When Cu3SeS2 in Cmcm is calculated with r2SCAN, the plasma energy is 3.40 eV, the √⟨v_F²⟩ is 5.34 ×10⁵ m/s, the electrical resistivity times electron MFP is 23.0 ×10⁻¹⁶ Ω m², the ħω_p,min is 1.25 eV, the Drude plasma energy (maximum over directions) is 4.08 eV and the best-axis ρλ is 15.9 ×10⁻¹⁶ Ω m².

We ran r2SCAN on cubic Ga4InMg in F-43m and found that its interband contribution to ε2 at 0.5 eV is 212, its interband contribution to ε2 at 0.75 eV is 158, its interband contribution to ε2 at 1 eV is 81, its interband contribution to ε2 at 1.25 eV is 59, its interband contribution to ε2 at 1.5 eV is 39 and its interband contribution to ε2 at 2 eV is 18.

We ran r2SCAN on monoclinic Pd8SiBi2 in C2/m and found that its interband contribution to ε2 at 3 eV is 10 and its interband contribution to ε2 at 5 eV is 7.2.

When trigonal Al2GaInBr8 in P-3m1 is calculated with r²SCAN+rVV10, the cell volume per atom is 38.7 Å3/atom.

We ran r2SCAN on tetragonal Au5Pd4 in I4/mmm and found that its cell volume per atom is 16.3 Å3/atom.

When tetragonal Mn2HoSi2 in I4/mmm is calculated with r2SCAN, the worst-axis resistivity scaling figure of merit ρ0 × λ is 19.7 ×10⁻¹⁶ Ω m².

When monoclinic Au2SbP2 in C2/m is calculated with r2SCAN, the average Bader volume per Au atom is 22.7 Å³, the average Bader volume per Sb atom is 24.7 Å³ and the average Bader volume per P atom is 18.8 Å³.

When tetragonal BiTiH in P4/nmm is calculated with r²SCAN+rVV10, the cell volume per atom is 16.8 Å3/atom.

When monoclinic AlGaTe3 in Cc is calculated with r²SCAN+rVV10, the electron effective mass mn* (density of states) is 0.40 m0, the effective DOS Nc (T = 300 K) is 6.4e+18 per cm³, the energy separation between the two lowest conduction bands is 0.43 eV, the hole effective mass is 0.56 m0, the hole DOS effective mass is 1.1 m0 and the effective density of states for holes at T = 300 K is 3e+19 per cm³.

We ran r2SCAN on tetragonal Ag3Pd12Rh in P4/mmm and found that its site-resolved magnetic moment (Rh) is 1.38 μ_B.

We ran r2SCAN on HfZr2Ni2Pd2As4 in Pm and found that its electric field gradient Vzz at Hf is -7.73 ×10²¹ V/m², its EFG asymmetry parameter η at the Hf site is 0.51, its abs(CQ) for Hf is 630 MHz and its maximum hafnium nuclear quadrupole resonance (NQR) frequency is 131 MHz.

We ran r²SCAN+U shifted to the HSE06 gap on tetragonal FeBiO4 in I41md and found that its RI at 589 nm (polarization ⊥ c) is 2.61 and its refractive index n in the crystallographic c direction at λ = 589 nm is 2.75.

We ran r2SCAN on monoclinic OsScNa2O6 in C2/m and found that its magnetic moment per atom is 0.00 μB per atom.

We ran r²SCAN+U on triclinic CoCu3F8 in P1 and found that its bulk modulus B is 46 GPa.

We ran r2SCAN on Ca2Pd2Pt6P in Amm2 and found that its worst-axis resistivity scaling figure of merit ρ0 × λ is 43.5 ×10⁻¹⁶ Ω m².

When tetragonal PtPd2Ir in P4mm is calculated with r2SCAN, the electronic density of states N(EF) with SO coupling is 1.54 per eV per atom.

When SrAl2Ge2 in P-3m1 is calculated with r2SCAN, the minimum Al–Ge interatomic distance is 2.56 Å and the minimum Sr–Ge interatomic distance is 3.18 Å.

When tetragonal Zn2Rh4TiMg in P4/mmm is calculated with r2SCAN, the minimum Rh–Zn interatomic distance is 2.60 Å, the minimum Ti–Rh interatomic distance is 2.60 Å and the minimum Mg–Rh interatomic distance is 2.64 Å.

We ran r2SCAN on tetragonal Al2Rh3Zr in P4/mmm and found that its interband contribution to ε2 at 3 eV is 13 and its interband contribution to ε2 at 5 eV is 9.0.

We ran r2SCAN on tetragonal VZrGe in P4/nmm and found that its L* value is 78, its CIELAB a* (+ red, − green) is 1, its b* coordinate in CIELAB colour space is 1 and its C* is 1.

When FrGaO2 in Ima2 is calculated with r2SCAN, the distance to the convex hull is 0.0 meV per atom, the ρ_calc is 7.26 g cm⁻³ and the ΔEf with SOC is -1.915 eV per atom.

When HfZr2IrAg2Al3 in Amm2 is calculated with r2SCAN, the L* value is 74, the CIELAB a* (+ red, − green) is 0.00, the b* coordinate in CIELAB colour space is -1 and the C* is 1.

When tetragonal Ra3Tl2O5Cl2 in I4/mmm is calculated with r2SCAN, the interband contribution to ε2 at 3 eV is 1.5 and the interband contribution to ε2 at 5 eV is 2.2.

We ran r2SCAN on tetragonal Cu3Pd4Ta in I4/mmm and found that its worst-axis resistivity scaling figure of merit ρ0 × λ is 21.8 ×10⁻¹⁶ Ω m².